Computed values

The (11-20) surface of Ni2Co3Fe (P3m1) (3.7-Å-thick slab) was studied in PBEsol, where its work function equals 4.48 eV.